Simulation summary

Au1 Cd1 K1 S2(010) surface in No. 13, 16.0 Å slab by SCAN+rVV10 (remark: doubtful: it includes the strain energy of another functional's geometry) -> specific surface energy 0.57 J/m^2
Al1 Au1 Ca1 Sr1(110) surface in No. 38, 10.9 Å slab by LDA -> average DOS within approximately ±0.2 eV of the Fermi level 0.797 states/eV per atom
Al1 As2 Ga2 P1(010) surface in No. 44, 7.9 Å slab by r2SCAN -> ionization potential 5.45 eV
Al1 Fe1 O4(110) surface in No. 109, 8.7 Å slab by r2SCAN (remark: not the ground state) -> maximum local spin moment 2.383 μ_B
Cd3 Pb4 Se8 Sn1 in No. 6, neutral Se monovacancy (site 8 of 8), 32-atom supercell by r2SCAN -> avg. 1NN radial relaxation around the defect (+ outward, − inward) -0.155 Å, maximum change in position of a host atom 0.505 Å
In4 Mn1 Rh5(110) surface in No. 123, 4.5 Å slab by optB88-vdW -> work function φ 4.48 eV
ordered W0.4Mo0.6SSe in No. 8 by rVV10 -> heat of formation -0.74 eV/atom
Ca6Pt5Ag, (010) film, about 7 Å thick ({110} on the underlying cubic axes), with Mg for the outermost Ca by MVS (remark: doubtful) -> work function φ 4.14 eV
Cu2ZnIn2S5 in Cm by r2SCAN0 -> theoretical E_gap 2.06 eV
Ti2Ru in Cmcm, (010) surface, 19.8 Å film by r2SCAN+D3(BJ)-ATM -> theoretical E_gap 0.00 eV
Al2 Au4 Mn1 in No. 139, neutral Mn interstitial, 28-atom supercell by PBEsol -> average DOS within approximately ±0.4 eV of the Fermi level 0.450 states/eV per atom, spin polarisation in the vicinity of the Fermi level -6.89 %, net μ_spin per cell 3.968 μ_B, maximum local spin moment 3.970 μ_B
Ca1 Cl1 S1 Tl1 in No. 160, two-dimensional structure, 1-layer-thick film by HSE06 -> theoretical E_gap 3.62 eV
Ru1 V3(001) surface in No. 63, 6.3 Å slab by HSE06 (remark: doubtful: it includes the strain energy of another functional's geometry) -> specific surface energy 3.30 J/m^2
ordered CdSe0.5Te0.5 in No. 115, neutral Cd interstitial, 32-atom supercell by r2SCAN -> maximum change in position of a host atom 0.126 Å
Gd2Ti2O7 in Fd-3m, P substituting for O (next to 4 Gd), 1 in 28 by SevenNet-l3i5 (machine-learned potential) -> energy of substitution 7.65 eV
BaZn2 in Imma, La substituting for Ba, 1 in 8 by HSE06 -> average DOS within approximately ±0.4 eV of the Fermi level 0.595 states/eV per atom
W2Mo2STe7 in P3m1, neutral Te vacancy (site 5 of 7), 36-atom cell by PBEsol+DMFT -> max. long-lived d moment (PM state) 0.572 μ_B, largest instantaneous d-shell magnetic moment 1.841 μ_B
ZrPd3 in Pm-3m, neutral Pd-on-Zr antisite, 32-atom cell, Pd-rich by revTPSS (remark: doubtful: it includes the strain energy of another functional's geometry) -> formation energy -0.99 eV
Ti2ZrMoC4 in R3m, Lu substituting for Zr, 1 in 4 by AM05 -> average DOS within approximately ±0.4 eV of the Fermi level 0.281 states/eV per atom
Cl2 Hg1 O2 Pb2(010) surface in No. 12, 7.8 Å slab by HSE06 -> theoretical E_gap 3.74 eV
stannite-type CuMn2InSe4, Ag-on-Mn substitution, 1 out of 8 by HSE06 -> theoretical widest band gap in the vicinity of the Fermi level 1.258 eV, theoretical E_gap (HOMO-LUMO) 0.000 eV, net μ_spin per cell 4 μ_B, maximum local spin moment 4.444 μ_B
manganese(II) hexafluorotitanate(001) surface in No. 225, 7.9 Å slab by r2SCAN+rVV10 -> maximum local spin moment 4.317 μ_B
Pd1 Sr2(100) surface in No. 140, 7.4 Å slab by HSE06 -> theoretical E_gap 0.00 eV
Hf1 S8 Sn3 in No. 6, neutral Sn monovacancy (site 1 of 3), pure-element reservoirs, 24-atom supercell by PBEsol (remark: doubtful: it includes the strain energy of another functional's geometry) -> formation energy 3.66 eV